r²SCAN predicts that TaMoN on InP(001) has an areal energy density of the interface of 0.63 J m-2. r²SCAN gives RhSn/3C-SiC(110) an areal energy density of the interface of 1.46 J m-2. r²SCAN predicts that Ni2In3 on InAlAs2(001) has an areal energy density of the interface of 0.92 J m-2. r²SCAN gives CuAl/GaAs(001) an areal energy density of the interface of 0.94 J m-2. r²SCAN gives Mo₂B/AlGaSb₂(001) an areal energy density of the interface of 1.60 J m-2. r²SCAN predicts that Pt₂Si/CdZnTe₂(110) has an areal energy density of the interface of 1.01 J m-2. r²SCAN predicts that PtSi on Si(001), with segregated Be has an areal energy density of the interface of 0.74 J m-2. r²SCAN predicts that ErAu on AlGaN2(000-1) has an areal energy density of the interface of 0.53 J m-2. r²SCAN gives HfMo₂/AlGaAs₂(110) an areal energy density of the interface of 0.53 J m-2. r²SCAN predicts that V₃Rh/SiGe(001) has an areal energy density of the interface of 0.79 J m-2. r²SCAN predicts that LaRu₂/3C-SiC(110) has an areal energy density of the interface of 0.85 J m-2. r²SCAN gives Zr₅Te₄/4H-SiC(0001̄) an areal energy density of the interface of 1.88 J m-2. r²SCAN gives Ca₂N/4H-SiC(0001) an areal energy density of the interface of 1.74 J m-2. r²SCAN gives Ru/β-Ga₂O₃(001) an areal energy density of the interface of 2.50 J m-2. r²SCAN gives WB2 on Ge(001) an areal energy density of the interface of 1.79 J m-2. r²SCAN predicts that PdSn₃/AlGaN₂(0001) has an areal energy density of the interface of 1.31 J m-2. r²SCAN predicts that HfGa2 on 4H-SiC(000-1) has an areal energy density of the interface of 1.86 J m-2. r²SCAN predicts that CoSi₂/AlGaN₂(101̄0) has an areal energy density of the interface of 2.07 J m-2. r²SCAN gives Zr₅Si₃/Si(110), with B segregated at the interface an areal energy density of the interface of 0.75 J m-2. r²SCAN predicts that Ir₂Si/GaAs(001) has an areal energy density of the interface of 0.90 J m-2. r²SCAN gives CaSn₃/AlGaAs₂(110) an areal energy density of the interface of 0.40 J m-2. r²SCAN predicts that MoSi₂/H-terminated diamond(110) has an areal energy density of the interface of 1.41 J m-2. r²SCAN predicts that Ta₂Ni/InGaAs₂(001) has an areal energy density of the interface of 0.52 J m-2. r²SCAN gives Yb3Ge5 on 4H-SiC(000-1) an areal energy density of the interface of 1.97 J m-2.